DFT results

dissociative electron ionisation of an isolated C₂F₃Cl molecule into CF₂CCl⁺, atomic fluorine and 2 outgoing electrons, parent molecule: chlorotrifluoroethylene
functional: ωB97M-V//ωB97X-D3(BJ)
remark: a ground state's spin is unsure
thermochemical threshold Eth(0 K): 14.41 eV

ferroelectric orthorhombic HfO₂, Nᵢ diffusion, path: the lowest for long-range travel along one line, charge -3
functional: hybrid DFT (HSE06)
remark: depends on the cell's size; not checked against measurements
E_mig: 1.43 eV

wurtzite AlN with Ca on 8.33% of the cation sites and Hf on 8.33% of the cation sites, (0001) film at -2% biaxial strain, one quasi-random Al40Ca4Hf4N48 cell, single domain
functional: DFT (PBEsol)
remark: the same calculation in r2SCAN+rVV10 missed its lab check
clamped-film piezoelectric coefficient d33,f along the film normal: 4.26 pm/V

the gas-phase ion-pair formation e⁻ + Si(NMe2)(OMe)2 → Si(NMe2)(OMe)⁺ + OCH3⁻ + e⁻
functional: ωB97M-V//ωB97X-D3(BJ)
remark: not checked against measurements
thermochemical threshold Eth(0 K): 9.22 eV

reaction SiHF₂(g) + e⁻ → SiF₂⁺(g) + H⁻(g) + e⁻
functional: PBE0-D3(BJ)//ωB97X-D3(BJ)
remark: not checked against measurements
thermochemical threshold Eth(0 K): 11.85 eV

CH₃Cl* on Si-terminated NiSi₂(111)
functional: optB88-vdW//rev-vdW-DF2
remark: the same calculation in rev-vdW-DF2 missed its lab check on binding energies
harmonic free energy of adsorption at 10 Pa and 200 °C: 0.70 eV
harmonic free energy of adsorption at 10 Pa and 300 °C: 0.89 eV
harmonic free energy of adsorption at 10 Pa and 400 °C: 1.08 eV

gas-phase reaction V(NEtMe)4 → VH(NEtMe)3 + MeN=CHMe
functional: PBE0-D3(BJ)
remark: not checked against measurements
one-step activation enthalpy at 298 K: 203.9 kJ mol⁻¹
ΔS^‡ for one step at 298 K, 1 bar: -19 J/(mol K)

the Σ19 (116)[1-10] symmetric tilt grain boundary in diamond-cubic Si
functional: DFT (r2SCAN)
remark: not checked against measurements; a lower structure may exist; may depend on the cell's size
interfacial work of separation: 2.25 J m⁻²

stepwise complex formation [NiF₃(H₂O)₃]⁻ + F⁻ ⇌ [NiF₄(H₂O)₂]²⁻ + H₂O in water
functional: r²SCAN-D4/SMD//B3LYP-D4 with no outer waters
remark: the same calculation in ωB97M-V/SMD missed its lab check; the method's mean absolute error on like measurements is 8.8 log units; a species may have a lower form
base-10 logarithm of the binding constant K at 25 °C: 6.9

α-cristobalite SiO₂(101) slab bearing 4.9 single silanols (≡Si-OH) per square nanometer of surface, band of the antisymmetric Si-O stretch of O bonded to two Si (one mode per cell) at the reacting site after the step O-H* + SiPh(OMe)3 → O-SiPh(OMe)2* + MeOH, cell area 1.6 nm²
functional: r²SCAN+rVV10
remark: the product may have lower forms
average length of the stretching bonds: 1.613 Å
k∥ (Cartesian, interatomic, along the bond): 26.7 eV/Å²
contribution of the assigned motion to the band: 54 %

ZnInGaO₄ in #160, rhodium substituting for indium (Rh_In)
functional: DD-RSH-CAM
luminescence band width at room temperature for capture of an electron by the defect with charge +1: 0.60 eV

In2O3 (Ia-3) with Hf on 6.25% of the In sites (1.9×10²¹ cm⁻³), periodic array of neutral dopants, site beside 6 O, at the undoped r2SCAN lattice, site symmetry 2, no spin-orbit coupling
functional: TASK on r²SCAN geometries
remark: not checked against measurements; another form is close in energy, and other methods may prefer it
n/ND: 1

alpha-Al₂O₃ in #167, iron substituting for aluminum (Fe_Al), overall spin moment 4 μB when the defect charge is -1, 3 μB when it is -2
functional: DD-r²SCAN
remark: such values missed their lab check
vertical optical transition energy for electron ionization at q = -2: 2.47 eV
Eem for hole capture at q = -2 (vertical, if radiative): 7.68 eV
E_opt (vertical), hole photoionization to the valence band from charge -1: 10.13 eV

polar Pca2₁ phase of Hf₀.₅Zr₀.₅O₂ with 6.25 cat.% Fe and compensating vacancies on 1.56% of O sites, unstressed, disorder represented by a single Hf₁₅Zr₁₅Fe₂O₆₃ quasirandom cell
functional: DFT (LDA)
remark: not checked against measurements
calculated Eg (counting any defect levels): 0.7 eV

reaction AsClBr₂(g) → AsClBr(g) + Br(g)
functional: PBE0-D3(BJ)//ωB97X-D3(BJ)
remark: not checked against measurements
ΔE_diss(0 K): 2.59 eV

WOCl₄* + SiCl₃* → WOCl₃* + SiCl₄* step on the (112) surface of tetragonal WSi₂ with Si termination
functional: harmonic transition-state theory on RPBE//rev-vdW-DF2
remark: the surface itself rearranges; a lower path, on which other bonds change too, may exist; the barrier may be far too high, as the path may not begin at the reactant's lowest pose; further bonds break past the saddle
log10 of the reverse reaction rate per site in s⁻¹ at unit coverages and 300 °C: -10.0

isolated Mo adatom on one Cu layer pseudomorphic with Ru(0001)
functional: r²SCAN+rVV10
remark: this method missed its lab check on metal adatoms; the adatom is metastable, as it's lower once it enters or rearranges the surface; it's partly embedded in the top layer; the added element's arrangement is assumed
Ead, free-atom reference (negative for exothermic adsorption): -3.163 eV

the aqueous equilibrium [Ta(C6H4O2)(OH)3(H2O)] + C6H6O2 ⇌ [Ta(C6H4O2)2(OH)(H2O)2] + H2O, ligand, in any protonation state: catecholate
functional: PBE0-D3(BJ)/SMD//B3LYP-D4 with no outer waters
remark: not checked against measurements, and ωB97M-V/SMD's mean absolute error on binding constants is 8.1 log units
log Keq at 25 °C: -1.4

the aqueous cleavage of the Si-H bond of SiHF2-H by F⁻, 3 further explicit waters, etchant at 1 mol/L, associative path
functional: LC-ωPBE-D3(BJ)/SMD//B3LYP-D4
remark: this method missed its lab check
G(reactant complex) − G(separated reactants) at 25 °C: 28.8 kJ mol⁻¹
free energy ΔG of the reaction intermediate referenced to infinitely separated reactants (adduct, 25 °C): -13.3 kJ mol⁻¹
Gibbs energy of the second transition state relative to the separated reactants (Si-O forms, Si-H breaks and 3 H transfers, 25 °C): 77.2 kJ/mol
G_rel of the product complex (25 °C, reference: infinitely separated reactants): -102.4 kJ mol⁻¹

trigonal LiNbO₃, tantalum substituting for lithium (Ta_Li), using elemental reference phases for the atomic chemical potentials
functional: rev-vdW-DF2 with HSE06 band edges
remark: not checked against measurements
defect formation energy E^f for a mid-gap Fermi level: -4.01 eV
equilibrium charge state for a mid-gap Fermi level: 4 e

gaseous MoCl3(NEtMe), name: trichloro(ethylmethylamido)molybdenum
functional: binary-encounter-Bethe (BEB) theory on Hartree-Fock orbitals with an ωB97M-V threshold
remark: not checked against measurements; Hartree-Fock's electronic state may differ from DFT's
electron-impact TICS at 10 eV: 0.192 Å²
electron-impact TICS at 12 eV: 0.510 Å²
electron-impact TICS at 15 eV: 2.50 Å²
electron-impact TICS at 20 eV: 7.60 Å²
electron-impact TICS at 30 eV: 15.0 Å²
electron-impact TICS at 50 eV: 21.2 Å²

wurtzite GaN co-doped with Zn (16.7% of cation sites) and Nb (8.33% of cation sites), unstressed, disorder represented by a single Ga₃₆Zn₈Nb₄N₄₈ quasirandom cell
functional: r²SCAN+rVV10
remark: not checked against measurements
thickness-mode electromechanical coupling coefficient kt²: 2.2 %

reaction SbHBr(g) → SbH(g) + Br(g)
functional: CCSD(T)//ωB97X-D3(BJ)
remark: not checked against measurements
ΔE_diss(0 K): 2.53 eV

the reaction Al(CH3CH(CH3)O)(CH3)* → Al(CH3)* + CH3CH(CH3)O* on Al-terminated Al3Ti(110)
functional: rev-vdW-DF2
remark: this method missed its lab check; the saddle has no imaginary mode on a rigid slab
transition-state energy relative to the adsorbed reactant: 0.53 eV